rucklidgeite (PbBi2Te4) in R-3m was studied in r2SCAN+rVV10, where its average Bader volume of Pb equals 27.3 Å3, its average Bader volume of Bi equals 27.5 Å3 and its average Bader volume of Te equals 40.0 Å3.
Within r2SCAN, Ca3In9Pd2 in Immm is found to have an average Bader volume of Ca of 15.2 Å3, an average Bader volume of Pd of 23.2 Å3 and an average Bader volume of In of 26.9 Å3.
BaNpO8P2 in C2/c was studied in r2SCAN+U, where its average Bader volume of Ba equals 24.0 Å3, its average Bader volume of Np equals 15.5 Å3, its average Bader volume of P equals 2.7 Å3 and its average Bader volume of O equals 14.1 Å3.
CuK2O12Pu3 in P-1 was studied in r2SCAN+U, where its average Bader volume of K equals 21.0 Å3, its average Bader volume of Cu equals 10.1 Å3, its average Bader volume of Pu equals 13.6 Å3 and its average Bader volume of O equals 14.9 Å3.
Within r2SCAN, Ca2MgPt4Ge3 in P-4m2 is found to have an average Bader volume of Ca of 13.5 Å3, an average Bader volume of Mg of 5.8 Å3, an average Bader volume of Pt of 26.1 Å3 and an average Bader volume of Ge of 17.2 Å3.
CuCdZnF6 in C2/c was studied in r2SCAN+U, where its average Bader volume of Cu equals 8.7 Å3, its average Bader volume of Cd equals 14.5 Å3, its average Bader volume of Zn equals 8.5 Å3 and its average Bader volume of F equals 13.6 Å3.
Within r2SCAN, CaSnS2 in P21/c is found to have an average Bader volume of Ca of 14.1 Å3, an average Bader volume of Sn of 22.9 Å3 and an average Bader volume of S of 30.0 Å3.
CuMnTe2 in P-4m2 was studied in r2SCAN+rVV10, where its average Bader volume of Cu equals 16.5 Å3, its average Bader volume of Mn equals 16.5 Å3 and its average Bader volume of Te equals 38.0 Å3.
Within r2SCAN, Na2Ba2SrAl4F20 in P21/c is found to have an average Bader volume of Na of 8.0 Å3, an average Bader volume of Ba of 22.9 Å3, an average Bader volume of Sr of 17.3 Å3, an average Bader volume of Al of 3.0 Å3 and an average Bader volume of F of 14.0 Å3.
Within r2SCAN, Y4CuZn2Al in R-3m is found to have an average Bader volume of Y of 17.4 Å3, an average Bader volume of Cu of 27.1 Å3, an average Bader volume of Zn of 26.5 Å3 and an average Bader volume of Al of 29.9 Å3.
Within r2SCAN+U, FNa2O2Ti in C2/m is found to have an average Bader volume of Na of 7.6 Å3, an average Bader volume of Ti of 8.5 Å3, an average Bader volume of O of 14.2 Å3 and an average Bader volume of F of 15.6 Å3.
CaNi4Cu in F-43m was studied in r2SCAN, where its average Bader volume of Ca equals 11.2 Å3, its average Bader volume of Ni equals 13.4 Å3 and its average Bader volume of Cu equals 14.4 Å3.
Within r2SCAN+rVV10, C14H12O10Pb2S2 in P21/c is found to have an average Bader volume of Pb of 21.2 Å3, an average Bader volume of H of 6.2 Å3, an average Bader volume of C of 10.2 Å3, an average Bader volume of O of 15.6 Å3 and an average Bader volume of S of 5.0 Å3.
Ba2PuTcO6 in Fm-3m was studied in r2SCAN+U, where its average Bader volume of Ba equals 22.8 Å3, its average Bader volume of Pu equals 15.2 Å3, its average Bader volume of Tc equals 10.4 Å3 and its average Bader volume of O equals 13.2 Å3.
Within r2SCAN, SrZnIn2 in Cmcm is found to have an average Bader volume of Sr of 21.1 Å3, an average Bader volume of Zn of 22.3 Å3 and an average Bader volume of In of 31.4 Å3.
Within r2SCAN+rVV10, Ag3Br2Cl6Os in C2/m is found to have an average Bader volume of Ag of 19.6 Å3, an average Bader volume of Os of 13.4 Å3, an average Bader volume of Br of 32.5 Å3 and an average Bader volume of Cl of 25.1 Å3.
In7Pt4Sr3 in C2/m was studied in r2SCAN, where its average Bader volume of Sr equals 18.7 Å3, its average Bader volume of Pt equals 28.9 Å3 and its average Bader volume of In equals 22.6 Å3.
Ga4In3MgSr2 in P-4m2 was studied in r2SCAN, where its average Bader volume of Sr equals 21.0 Å3, its average Bader volume of Mg equals 8.2 Å3, its average Bader volume of In equals 28.2 Å3 and its average Bader volume of Ga equals 27.7 Å3.
Within r2SCAN, double perovskite La2MgO6Zr is found to have an average Bader volume of La of 18.1 Å3, an average Bader volume of Mg of 4.6 Å3, an average Bader volume of Zr of 9.7 Å3 and an average Bader volume of O of 13.7 Å3.
Al3Fe6Mn in P21/m was studied in r2SCAN, where its average Bader volume of Mn equals 13.2 Å3, its average Bader volume of Fe equals 14.1 Å3 and its average Bader volume of Al equals 9.2 Å3.
NiRh4V5 in Pmmm was studied in r2SCAN, where its average Bader volume of V equals 9.9 Å3, its average Bader volume of Ni equals 13.6 Å3 and its average Bader volume of Rh equals 17.1 Å3.
Within r2SCAN, Ag2Au3Zn6 in Cmmm is found to have an average Bader volume of Ag of 16.7 Å3, an average Bader volume of Au of 21.4 Å3 and an average Bader volume of Zn of 13.4 Å3.
CdF10Pb4 in R-3m was studied in r2SCAN, where its average Bader volume of Pb equals 20.7 Å3, its average Bader volume of Cd equals 14.7 Å3 and its average Bader volume of F equals 14.7 Å3.
Within r2SCAN+rVV10, As2SbSr4 in I-42d is found to have an average Bader volume of Sr of 20.8 Å3, an average Bader volume of Sb of 50.2 Å3 and an average Bader volume of As of 44.0 Å3.
Within r2SCAN, Al2ScZn in Cmcm is found to have an average Bader volume of Sc of 11.7 Å3, an average Bader volume of Zn of 19.2 Å3 and an average Bader volume of Al of 18.2 Å3.
Ba8Zn in Fmmm was studied in r2SCAN, where its average Bader volume of Ba equals 60.4 Å3 and its average Bader volume of Zn equals 57.1 Å3.
Within r2SCAN, Ga3Ti in I4/mmm is found to have an average Bader volume of Ti of 11.1 Å3 and an average Bader volume of Ga of 16.8 Å3.
RhPdSb in P4/nmm was studied in r2SCAN, where its average Bader volume of Rh equals 15.9 Å3, its average Bader volume of Pd equals 18.6 Å3 and its average Bader volume of Sb equals 18.2 Å3.
Ca2Ge3InRh4 in P-4m2 was studied in r2SCAN, where its average Bader volume of Ca equals 13.5 Å3, its average Bader volume of Rh equals 21.7 Å3, its average Bader volume of In equals 18.4 Å3 and its average Bader volume of Ge equals 17.7 Å3.
C10H16O2 in P21 was studied in r2SCAN+rVV10, where its average Bader volume of C equals 8.3 Å3, its average Bader volume of H equals 6.3 Å3 and its average Bader volume of O equals 15.1 Å3.
AsRhSr2 in Amm2 was studied in r2SCAN+rVV10, where its average Bader volume of Sr equals 21.1 Å3, its average Bader volume of Rh equals 32.7 Å3 and its average Bader volume of As equals 32.6 Å3.
Y8CAs3Se4 in R-3m was studied in r2SCAN, where its average Bader volume of Y equals 15.6 Å3, its average Bader volume of C equals 23.8 Å3, its average Bader volume of As equals 32.2 Å3 and its average Bader volume of Se equals 32.3 Å3.